{"formula": "tetragonal MgBeGeSiAs4", "sg": "I-4", "xc": "SevenNet-0 (machine-learned potential)", "V/N [Å3/atom]": 22.2}
{"formula": "tetragonal TiCuAl5", "sg": "P4/mmm", "xc": "EAM (force field)", "remark": "doubtful: it relaxed to a cell whose proportions differ from the given one's by over 8%", "bulk modulus B0 [GPa]": 75}
{"formula": "GeSi8C", "sg": "R3m", "case": "+1% biaxial strain in the (10-10) plane", "xc": "PET-OMat-S (machine-learned potential)", "V/N [Å3/atom]": 18.9}
{"formula": "monoclinic InAsS", "sg": "P21/m", "xc": "HSE06", "V/N [Å3/atom]": 22.9}
{"formula": "Pd4Se", "sg": "P-421c", "xc": "WC", "density of electronic states g(E) within roughly 0.2 eV on either side of the Fermi level [states/eV per atom]": 0.479}
{"formula": "tetragonal Ta2Si", "sg": "I4/mcm", "case": "biaxial ε∥ = +2.4%, (110) plane", "xc": "optB86b-vdW", "density of electronic states g(E) within roughly 0.2 eV on either side of the Fermi level [states/eV per atom]": 0.572}
{"formula": "triclinic Au2ZnGeTe2Se2", "sg": "P1", "xc": "r2SCAN", "lowest ω_opt(Γ) (< 0 if imaginary) [cm-1]": 34.08}
{"formula": "tetragonal Sr4NiAu", "sg": "P4/mmm", "xc": "r2SCAN", "density of electronic states g(E) within roughly 0.2 eV on either side of the Fermi level [states/eV per atom]": 0.644}
{"formula": "tetragonal Y2ScZn3", "sg": "P4/mmm", "xc": "PBEsol", "room-temperature resistivity [micro-ohm cm]": 66.3}
{"formula": "trigonal HfTaN2", "sg": "P-3m1", "xc": "PET-OMAD-S (machine-learned potential)", "bulk modulus B0 [GPa]": 281}
{"formula": "YCd2SbO6", "sg": "R3", "case": "+0.75% shear strain between [0001] and [11-20]", "xc": "ωB97X", "theoretical lowest direct bandgap [eV]": 8.476}
{"formula": "orthorhombic NaCN", "sg": "Pnma", "xc": "r2SCAN", "remark": "doubtful: two programs disagree under PBEsol", "lowest ω_opt(Γ) (< 0 if imaginary) [cm-1]": 29.83}